Task: estimate the DFT (r2SCAN) result for tetragonal WSrO4.
Answer: high-frequency dielectric constant ε_∞ (r2SCAN) 3.35

Task: estimate the DFT (r2SCAN) result for PdK2Te2 [Immm].
Answer: high-frequency dielectric constant ε_∞ (r2SCAN) 6.98

Task: estimate the DFT (r2SCAN) result for WBa3O6 [Fm-3m].
Answer: high-frequency dielectric constant ε_∞ (r2SCAN) 4.18

Q: What does DFT (r2SCAN) give for GaTlTe2 [I4/mcm]?
A: The high-frequency dielectric constant ε_∞ (r2SCAN) is 11.10.

Q: What does DFT (r2SCAN) give for GaZnAsS [R3m]?
A: The high-frequency dielectric constant ε_∞ (r2SCAN) is 7.95.

Q: What does DFT (r2SCAN) give for Nb2SrO4 [Pbcm]?
A: The high-frequency dielectric constant ε_∞ (r2SCAN) is 7.84.

Q: What does DFT (r2SCAN) give for Zr2P2O12Se [Pc]?
A: The high-frequency dielectric constant ε_∞ (r2SCAN) is 3.02.

Task: estimate the DFT (r2SCAN) result for scheelite HfGeO4.
Answer: high-frequency dielectric constant ε_∞ (r2SCAN) 4.34

Task: estimate the DFT (r2SCAN) result for 3R-AlAgO2.
Answer: high-frequency dielectric constant ε_∞ (r2SCAN) 5.31

Task: estimate the DFT (r2SCAN) result for Al2BeSiN4 [I-42m].
Answer: high-frequency dielectric constant ε_∞ (r2SCAN) 4.26

Q: What does DFT (r2SCAN) give for T2-Al2MgC2 [P-3m1]?
A: The high-frequency dielectric constant ε_∞ (r2SCAN) is 7.24.

Task: estimate the DFT (r2SCAN) result for Ga3CuP2Se2 [Fmm2].
Answer: high-frequency dielectric constant ε_∞ (r2SCAN) 9.72